Simulation summary

* RbSi in P3m1: HLE17 N(E) within ~0.2 eV of E_F 0.342 states/eV per atom, mean carrier speed at the Fermi energy 3.158 10⁵ m/s
* Ag4Si in I-42m: HSE06 (remark: without LO-TO splitting) highest-frequency Γ mode without LO–TO splitting 322 1/cm
* Ga₂AlP₂Bi in I4̄m2: PBEsol bulk elastic modulus 66 GPa
* BeGaAlSe₄ in I4̄, biaxial ε_∥ = -1.6%, (001) plane: PET-OMAD-S (machine-learned potential) elastic strain energy 2.595 meV atom⁻¹, mean biaxial stress (tension positive) -1.218 GPa
* NaBaAgSnS4 in I-4: DD-PBE0+SOC calculated lowest direct band-gap energy E_dir 3.003 eV
* Ca6ZrS8 in Fm-3m: MS-B86bl volume 25.1 Å^3/atom
* Nb₄InC₂Te in P6̄m2: SevenNet-l3i5 (machine-learned potential) bulk elastic modulus 136 GPa
* CaAg₂Te₂ in P3̄m1: PBEsol volume 26.3 Å^3/atom
* CaPd₃B in P4mm: mBEEF N(E) within ~0.2 eV of E_F 0.400 states/eV per atom
* InGaZnO₄ (IGZO) in R3m, biaxial ε_∥ = -3%, (0001) plane: PBEsol elastic strain energy 21.22 meV atom⁻¹, mean biaxial stress (tension positive) -9.706 GPa
* InAl₂P₂Bi in P3m1, fixed InAl₂P₂Sb cell: PBEsol N(E) within ~0.2 eV of E_F 0.235 states/eV per atom
* InAlSb₂ in R3m, (0001) in-plane biaxial strain of +1.5%, no out-of-plane cell relaxation: B3PW91 calculated E_g 1.18 eV